Simulation summary

compound	case	functional	remark	segregation energy from a substitutional site in bulk Mo (negative if bound) (most stable site) [eV]
Mg at the Σ7 (321)[-111] symmetric tilt grain boundary in bcc Mo	one solute atom per 0.93 nm²	r2SCAN meta-GGA	this method missed its lab check	-0.50